{"formula": "Si substituting Al at the metastable Σ5 (310)[001] symmetrical tilt grain boundary of θ-CuAl₂", "case": "substituting for Al 1.3 Å from the boundary plane, one solute atom per 0.91 nm²", "xc": "DFT-r2SCAN", "remark": "not checked against measurements", "segregation energy from a substitutional site in bulk CuAl2 (negative if bound) [eV]": -0.44}